Calculated properties

Task: estimate the the study of a defect (r2SCAN, against HSE06's band edges, with one trapped carrier's self-interaction removed) result for the Zn_{Ga} defect in monoclinic gallium niobate (C2/m).
Answer: dopant formation energy at mid-gap 0.88 eV

Task: estimate the the study of a defect (r2SCAN, against HSE06's band edges) result for the Li_{Mg} defect in tetragonal Mg₂SnGeP₄ (I4̄).
Answer: dopant formation energy at mid-gap 0.76 eV

Q: What does the study of a defect (r2SCAN, against HSE06's band edges) give for the B_{Si} defect in zinc-blende silicon carbide?
A: The dopant formation energy at mid-gap is 1.92 eV.

Task: estimate the the study of a defect (r2SCAN, against HSE06's band edges, with one trapped carrier's self-interaction removed) result for the Li_{Be} defect in B3 beryllium sulphide.
Answer: dopant formation energy at mid-gap 0.31 eV

Q: What does the study of a defect (r2SCAN+rVV10, against HSE06's band edges, with one trapped carrier's self-interaction removed) give for the Li_{Mg} defect in zinc-blende magnesium telluride?
A: The dopant formation energy at mid-gap is 0.14 eV.

Q: What does the study of a defect (r2SCAN, against HSE06's band edges) give for the B_{Si} defect in tetragonal MgZnSi₂As₄ (I4̄)?
A: The dopant formation energy at mid-gap is 0.95 eV.

Task: estimate the the study of a defect (r2SCAN+rVV10, against HSE06's band edges) result for the Na_{Hg} defect in tetragonal Tl₂Hg₅Te₈ (I4̄m2).
Answer: dopant formation energy at mid-gap 0.52 eV

Q: What does the study of a defect (r2SCAN+rVV10, against HSE06's band edges, with one trapped carrier's self-interaction removed) give for K on Ba's site in Ba3Sn2S7 (P21/c)?
A: The dopant formation energy at mid-gap is -0.16 eV.

Task: estimate the the study of a defect (r2SCAN, against HSE06's band edges) result for B on Si's site in CdZnSi2As4 (I-4).
Answer: dopant formation energy at mid-gap 0.70 eV

Task: estimate the the study of a defect (r2SCAN+rVV10, against HSE06's band edges, with one trapped carrier's self-interaction removed) result for Li on Mg's site in MgZnTe2 (P-4m2).
Answer: dopant formation energy at mid-gap 0.06 eV

Task: estimate the the study of a defect (r2SCAN, against HSE06's band edges, with one trapped carrier's self-interaction removed) result for the Na_{Cd} defect in orthorhombic Cd₂ZnS₃ (Imm2).
Answer: dopant formation energy at mid-gap 0.52 eV

Q: What does the study of a defect (r2SCAN, against HSE06's band edges, with one trapped carrier's self-interaction removed) give for the Li_{Mg} defect in orthorhombic Mg₂PN₃ (Cmc2₁)?
A: The dopant formation energy at mid-gap is -0.10 eV.

Task: estimate the the study of a defect (r2SCAN, against HSE06's band edges) result for the Mg_{Sc} defect in scheelite scandium vanadate.
Answer: dopant formation energy at mid-gap 1.03 eV